Calculated properties

formula & symmetry & method & remark & mixing energy relative to Li$_{2}$CdSnS$_{4}$ and Li$_{2}$CdGeS$_{4}$ in the Pmn21 structure [meV per atom] \\
\hline
Li$_{4}$Cd$_{2}$SnGeS$_{8}$ & Pm & r2SCAN & doubtful: it includes the strain energy of another functional's geometry & 2.190 \\